Simulation summary

PBE0-D3(BJ)//ωB97X-D3(BJ) predicts that the gas-phase dissociative ionization e⁻ + SnMe2(OMe) → SnMe2 + OCH3⁺ (rearranged) + 2 e⁻ (remark: not checked against measurements) has a thermochemical reaction threshold ΔE(0 K) of 9.53 eV.
r2SCAN+rVV10 gives Sb adatom on free-standing graphene with a divacancy having 4 edge C atoms substituted by N (as adsorbed, periodic sheet model with 70 atoms) a work function on the adatom side of the sheet of 3.60 eV.
LAK with a full core hole on r2SCAN geometries gives an O atom (neighbours Ga at 1.85 Å (which has 4 O), Zn at 1.95 Å (4 O), In at 2.09 Å (4 O); 3.35 Å from the defect) at an O vacancy (charge 0; the missing O was bonded to 1 In, 2 Ga and 1 Zn; nearest metals Ga at 1.6 Å, In at 1.6 Å, Zn at 1.9 Å, Ga at 3.2 Å and Ga at 3.2 Å) in a-InGaZnO (In:Ga:Zn = 1:2:1) (broadened by 1 eV, energy scale aligned to the experimental peak of ZnO) (remark: such values missed their lab check; a learned potential made the glass; includes a lasting rearrangement of the glass) a rising-edge energy at 0.25 Mb in the O K-edge absorption spectrum of 531.98 eV, a centre of gravity of the oxygen K-edge X-ray absorption spectrum over 528–548 eV of 538.37 eV and an energy of the absorption maximum in the single-peaked O K-edge spectrum of 536.2 eV.
HSE06-D3(BJ) on r2SCAN+rVV10 geometries gives a single Xe atom interacting with a perfect free-standing graphene monolayer (remark: r2SCAN+rVV10 missed its lab check on the few such cases measured; bonds of the sheet break open; partly strain, at r2SCAN+rVV10's lattice constant) an energy at the translocation transition state relative to the isolated gas species and membrane of 20.86 eV and an Ea for membrane permeation (from the physisorbed state) of 21.06 eV.
PBE0-D3(BJ)//ωB97X-D3(BJ) gives the gas-phase DEA reaction GeF2Br + e⁻ → GeFBr⁻ + F (remark: not checked against measurements) a thermochemical reaction threshold ΔE(0 K) of 1.81 eV.
RPBE//r2SCAN+rVV10 gives the reaction O-SiPh(OMe)2* + H2O + H2O → O-SiPh(OH)(OMe)* + MeOH + H2O (co-reactant's ligand exchange; following O-H* + SiPh(OMe)3 → O-SiPh(OMe)2* + MeOH; the grafted Si is bonded to one O of the surface) on SiO2(101) surface (α-cristobalite) bearing 4.9 OH/nm² as single silanols (periodic surface cell, 1.63 nm²) (remark: r2SCAN+rVV10 missed its lab check on barriers; a higher saddle may lie on the way) an activation energy from the adsorbed state of 1.41 eV, an energy of the transition state above the separated reactants of 0.79 eV, a ΔE‡_rev (adsorbed products) of 0.95 eV and an energetic span δE, max(Ej − Ei) with state j after state i, desorption included of 1.48 eV.
CCSD(T)//ωB97X-D3(BJ) gives the reaction InCl(NH2)2(g) + e⁻ → InCl(NH2)⁺(g) + NH2(g) + 2e⁻ (remark: not checked against measurements) a thermochemical reaction threshold ΔE(0 K) of 10.48 eV.
r²SCAN predicts that an O atom (bonded to 3 In and 1 Ga; 3.26 Å from the defect) at an O vacancy (charge 0; the missing O was bonded to 3 In and 1 Ga; nearest metals In at 1.9 Å, In at 2.0 Å, In at 2.5 Å, Ga at 2.5 Å and Ga at 2.9 Å) in non-crystalline InGaZnO4 (remark: not checked against measurements; a learned potential made the glass; with the core hole its sign may differ) has a ΔEB(O 1s, initial state) with respect to the pristine-film O average of -0.04 eV and an initial-state ΔBE(O 1s) vs. the same atom without the defect of 0.03 eV.
ωB97M(2) with measured sublimation enthalpies and rev-vdW-DF2's formation energy of the solid gives the reaction 3 AlH3(N(CH3)3)(g) + 1/2 [Cu(Me-amd)]2(g) → CuAl2(s) + AlH2(Me-amd)(g) + 3 N(CH3)3(g) + 7/2 H2(g) (Me-amd: N,N'-dimethylacetamidinate) (remark: the same calculation in ωB97M-V missed its lab check) a 298 K reaction enthalpy of -0.88 eV.
B2GP-PLYP-D3(BJ)//ωB97X-D3(BJ) predicts that gaseous MoCp2H⁺ (triplet, cation of: bis(cyclopentadienyl)hydridomolybdenum) (remark: the singlet is spin-contaminated, so the true gap is probably about twice this) has a S–T gap E_singlet − E_triplet (without ZPVE) of 0.28 eV.
HSE gives the H-Al pair (H_i–Al_Ge) in rutile GeO2 (lowest-energy structure taken separately for each charge) (remark: not checked against measurements) a hydrostatic strain-induced shift in formation energy for charge state q = 0 at ΔV/V = -1.5% of 47 meV, a hydrostatic strain-induced shift in formation energy for charge state q = 0 at ΔV/V = +1.5% of -48 meV, a change in defect formation energy at -2% biaxial strain in the (001) plane for charge state 0 of 117 meV, a change in defect formation energy at +2% biaxial strain in the (001) plane for charge state 0 of -128 meV, a change in defect formation energy at -1% strain under uniaxial stress along [100] for charge state 0, most favorable orientation of -19 meV and a change in defect formation energy at +1% strain under uniaxial stress along [100] for charge state 0, most favorable orientation of -50 meV.
rev-vdW-DF2 predicts that F/Ir(111) (adsorbate density 5.2 F nm⁻² (3/cell), lowest-energy position of the weakest-bound atom, remaining adsorbates on the surface) (remark: metastable, as a structure with another adatom moved lies lower) has a wavenumber ν̃ of the lowest of three localised fluorine vibrations in a static lattice of 108 cm-1, a F vibrational frequency (second highest of three modes, frozen lattice) of 147 cm-1 and a highest of the three vibrational frequencies of F (host atoms fixed) of 531 cm-1.
HSE06 on r2SCAN geometries gives an O atom (bonded to 1 In, 1 Ga and 1 Zn; to 2 In and 1 Zn without the defect; 3.74 Å from the defect) at an O vacancy holding two H (charge +2; as one H on metal and a hydroxyl; the missing O was bonded to 1 In and 3 Zn; nearest metals In at 2.0 Å, Zn at 2.1 Å, Zn at 2.3 Å, Zn at 2.8 Å and Zn at 3.1 Å) in a-InGaZnO (In:Ga:Zn = 3:1:1) (remark: such values missed their lab check; a learned potential made the glass) a ¹⁷O quadrupolar coupling constant C_Q of -4.52 MHz.
DFT-LDA gives Ga-doped, O-deficient tetragonal ZrO2 (P42/nmc) with Ga on 6.25% of cation sites and compensating vacancies on 1.56% of O sites (coherent with the (111) plane of the polar phase at +2% biaxial strain, in its own most stable orientation, one SQS supercell (Zr30Ga2O63)) (remark: the same calculation in r2SCAN+rVV10 missed its lab check; the tetragonal cell is distorted, and is tetragonal only on average; linear only in small fields) an εr^S (static, mean) of 42.4, a clamped out-of-plane static dielectric constant, with the fourfold axis tilted about 55° from the normal of 33.1, a minimum principal static dielectric constant (clamped, constant strain) of 21.1, an intermediate principal clamped static permittivity ε^S of 45.7 and a maximum principal value of the clamped static dielectric tensor (constant strain) of 60.3.
LAK + defect scattering theory gives a Si self-interstitial (Si_i) in LaSi2 in I4_1/amd (remark: not checked against measurements) an orientationally averaged specific residual resistivity (dilute limit) of 22.6 μΩ cm per at.%.
ωB97M-V//r2SCAN+rVV10 gives H2S on the (0001) face of β-Si3N4 carrying 6.0 Si–H and 6.0 NH per square nanometre (molecular adsorption, coverage 0.67 nm⁻²) (remark: not checked against measurements) a ΔE_ads (negative means binding) of -0.29 eV.